- CdTlPCl6 (space group P312): MACE-MPA-0 (machine-learned potential) lowest zone-center optical phonon frequency (negative if imaginary) -43.41 cm⁻¹
- sodium bismuth telluride (NaBiTe2) (space group R-3m): r²SCAN lowest zone-center optical phonon frequency (negative if imaginary) 61.69 cm⁻¹
- TaW3 intermetallic (space group Immm), -2% equibiaxial strain in (001): EAM (force field) lowest zone-center optical phonon frequency (negative if imaginary) 116.7 cm⁻¹
- Ba2SiF8 (space group C2/m): r²SCAN+D3(BJ) lowest zone-center optical phonon frequency (negative if imaginary) 51.26 cm⁻¹, direction-averaged optical dielectric constant 2.092, direction-averaged n(0) 1.446
- WZr2Ge2Si4 (space group C222): PBEsol lowest zone-center optical phonon frequency (negative if imaginary) 105.0 cm⁻¹, EPC constant λ 0.253, average distance an electron travels between collisions at 300 K 13.17 nm
- sodium rhodium fluoride (NaRhF6) (space group R-3): PBEsol lowest zone-center optical phonon frequency (negative if imaginary) 60.58 cm⁻¹
- strontium rhodium cobalt phosphide (SrRhCoP2) (space group I-4m2): r²SCAN lowest zone-center optical phonon frequency (negative if imaginary) 103.5 cm⁻¹
- Al5N2P3 (space group R3m): PBEsol lowest zone-center optical phonon frequency (negative if imaginary) 69.35 cm⁻¹
- copper hafnium arsenide (CuHf2As3) (space group P-4m2): PET-OMat-S (machine-learned potential) lowest zone-center optical phonon frequency (negative if imaginary) 51.42 cm⁻¹
- PH2F3 (space group Cmcm), at 1 GPa: r²SCAN+D3(BJ) (remark: doubtful: it relaxed to a cell whose proportions differ from the given one's by over 8%) lowest zone-center optical phonon frequency (negative if imaginary) -33.48 cm⁻¹
- Mg3VO4 (space group P2/c), -2.4% biaxial strain in the (100) plane: HSE06 lowest zone-center optical phonon frequency (negative if imaginary) 224.5 cm⁻¹
- MoCr7 intermetallic (space group I4/mmm), -2% equibiaxial strain in (001): MACE-MPA-0 (machine-learned potential) lowest zone-center optical phonon frequency (negative if imaginary) 161.2 cm⁻¹
- WAs2 (space group P6422): r²SCAN lowest zone-center optical phonon frequency (negative if imaginary) -106.6 cm⁻¹
- HfTeSe (space group C2/m): r²SCAN+D3(BJ) lowest zone-center optical phonon frequency (negative if imaginary) 57.02 cm⁻¹
- AuTi4C2S (space group P-6m2): MACE-MPA-0 (machine-learned potential) lowest zone-center optical phonon frequency (negative if imaginary) 63.36 cm⁻¹
- SrYAl4 intermetallic (space group F-43m), +1% equibiaxial strain in (110): r²SCAN lowest zone-center optical phonon frequency (negative if imaginary) 137.6 cm⁻¹